spinel Ga2CdO4, neutral cadmium vacancy (V_Cd), 28-atom cell, μi = μi(pure element)
functional: PW91
remark: doubtful: it includes the strain energy of another functional's geometry
energy of formation: 5.3 eV

NbScSi4 [I4/mmm], neutral carbon interstitial (C_i), 24-atom cell, μi = μi(pure element)
functional: PET-OMat-S (machine-learned potential)
energy of formation: 1.7 eV

In2NP [R3m], neutral hydrogen interstitial (H_i), 28-atom cell, μi = μi(pure element)
functional: DFT (PBE)
energy of formation: -0.5 eV

Sn2PbBaO6 [Amm2], neutral antisite lead on the tin sublattice (Pb_Sn), 30-atom cell, μi = μi(pure element)
functional: SevenNet-0+D3(BJ) (machine-learned potential)
energy of formation: 2.8 eV

β-Ge3N4, neutral nitrogen vacancy (V_N) (site 2 of 2), germanium-rich, 28 atoms/cell
functional: MACE-MPA-0 (machine-learned potential)
energy of formation: 1.7 eV

AuNaF4 [I4/mcm], neutral sodium interstitial (Na_i), 24-atom cell, μi = μi(pure element)
functional: SevenNet-0 (machine-learned potential)
energy of formation: -3.2 eV

Zn2CdMgO4 [Pm], neutral magnesium interstitial (Mg_i), 32-atom cell, μi = μi(pure element)
functional: PET-OMat-S (machine-learned potential)
energy of formation: -1.0 eV

Al2Hf4CN [P-3m1], neutral aluminum interstitial (Al_i), 32-atom cell, μi = μi(pure element)
functional: SevenNet-l3i5 (machine-learned potential)
energy of formation: -0.1 eV

Al4P3As [Amm2], neutral P vacancy (site 1 of 2), 32-atom cell, from the pure elements
functional: MACE-MPA-0 (machine-learned potential)
energy of formation: 3.5 eV

Ti4Nb3Al9 [P4/mmm], neutral Al vacancy (next to 8 Al and 4 Ti), 32-atom cell, from the pure elements
functional: DFT (PBEsol)
energy of formation: 1.4 eV

ordered TaAs0.5P0.5 [Imm2], neutral tantalum vacancy (V_Ta) (next to 4 As and 2 P), 36-atom cell, μi = μi(pure element)
functional: SevenNet-0 (machine-learned potential)
energy of formation: 1.3 eV

MoWSe2Te2 [P3m1], neutral antisite molybdenum on the tungsten sublattice (Mo_W), (0001) biaxial strain ε = +2.25%, 24-atom cell, relative to the pure elements
functional: r2SCAN+rVV10
remark: doubtful: it includes the strain energy of another functional's geometry
energy of formation: -0.6 eV

InGaS2 [P-6m2], neutral Ga vacancy, 32-atom cell, from the pure elements
functional: DFT-LDA
remark: doubtful: it includes the strain energy of another functional's geometry
energy of formation: 3.2 eV

Hg3CdSeTe3 [Pmm2], neutral cadmium interstitial (Cd_i), 32-atom cell, μi = μi(pure element)
functional: vdW-DF-cx
remark: doubtful: it includes the strain energy of another functional's geometry
energy of formation: 1.4 eV

Pt2SSe2Te [Pm], neutral hydrogen interstitial (H_i), 24-atom cell, μi = μi(pure element)
functional: PBE+D3(BJ)
energy of formation: 0.7 eV

AlCuTi2 [Pmmm], neutral antisite copper on the aluminum sublattice (Cu_Al), 32-atom cell, μi = μi(pure element)
functional: PET-OMat-S (machine-learned potential)
energy of formation: 0.8 eV

HfSiO4 [Cmmm], neutral O vacancy (next to 1 Si), 24-atom cell, from the pure elements
functional: DFT (PBE)
remark: doubtful
energy of formation: 6.1 eV

BiSbTe2 [P3m1], neutral tellurium vacancy (V_Te) (site 1 of 6), 36-atom cell, μi = μi(pure element)
functional: PBE+D3(BJ)
remark: doubtful
energy of formation: 1.9 eV

HfTiCN [R3m], neutral carbon vacancy (V_C) (next to 6 Ti), 32-atom cell, μi = μi(pure element)
functional: DFT (PBEsol)
energy of formation: 1.0 eV

ordered Zr0.25Ti0.75O2 [Pm], neutral oxygen interstitial (O_i), 24-atom cell, μi = μi(pure element)
functional: DFT (PBE)
remark: doubtful: it includes the strain energy of another functional's geometry
energy of formation: 1.0 eV

theta-Al2O3, neutral lithium interstitial (Li_i), aluminum-rich, 30 atoms/cell
functional: revPBE
remark: doubtful: it includes the strain energy of another functional's geometry
energy of formation: 3.4 eV

ordered Ge0.2Si0.8 [Cm], neutral copper interstitial (Cu_i), silicon-rich, 30 atoms/cell
functional: PET-MAD-S 1.6 (machine-learned potential)
energy of formation: 1.7 eV

Sn2SiGeC4 [P-4m2], neutral antisite silicon on the germanium sublattice (Si_Ge), 32-atom cell, μi = μi(pure element)
functional: DFT (PBEsol)
energy of formation: -1.1 eV

ordered Hf0.8Ti0.2N [I4/mmm], neutral hafnium vacancy (V_Hf) (site 2 of 2), 50-atom cell, μi = μi(pure element)
functional: DFT (PBEsol)
remark: doubtful
energy of formation: 2.6 eV

Zn3Cd3TeS2Se3 [P31m], neutral antisite tellurium on the cadmium sublattice (Te_Cd), 36-atom cell, μi = μi(pure element)
functional: DFT (PBE)
energy of formation: 2.8 eV

SnRbCsI6 [F-43m], neutral antisite cesium on the rubidium sublattice (Cs_Rb), 36-atom cell, μi = μi(pure element)
functional: MACE-MPA-0+D3(BJ) (machine-learned potential)
energy of formation: -0.3 eV

ordered Ga0.5Al0.5Sb [R3m], neutral antimony vacancy (V_Sb) (next to 1 Al and 3 Ga), 28-atom cell, μi = μi(pure element)
functional: AM05
remark: doubtful: it includes the strain energy of another functional's geometry
energy of formation: 3.1 eV

InGaAlN3 [P3m1], neutral N vacancy (next to 3 Ga and 1 In), 24-atom cell, from the pure elements
functional: PBE+D3(BJ)
remark: doubtful: it includes the strain energy of another functional's geometry
energy of formation: 2.6 eV

NbTi4N5 [R-3m], neutral antisite titanium on the niobium sublattice (Ti_Nb), 40-atom cell, μi = μi(pure element)
functional: r2SCAN meta-GGA
remark: doubtful: it includes the strain energy of another functional's geometry
energy of formation: -1.6 eV

Cr3Si-type HgTi3, neutral titanium vacancy (V_Ti), titanium-rich, 32 atoms/cell
functional: DFT (PBE)
energy of formation: 2.4 eV

Pt3NaB [P6/mmm], neutral sodium vacancy (V_Na) (14-fold site), 30-atom cell, μi = μi(pure element)
functional: DFT (PBEsol)
energy of formation: 1.6 eV

TiBaSi3O9 [P-6c2], neutral lithium interstitial (Li_i), 28-atom cell, μi = μi(pure element)
functional: PET-OMat-S+D3(BJ) (machine-learned potential)
energy of formation: -0.5 eV